Calculated properties

cobalt atom replacing rhodium at the Σ3 [1-10](111) symmetric tilt grain boundary in RhAl of CsCl type, one solute per 0.61 nm² of boundary area | r2SCAN (remark: not checked against measurements) | impurity segregation energy at the most favourable site with respect to a substitutional lattice site in bulk RhAl (negative = exothermic) 0.09 eV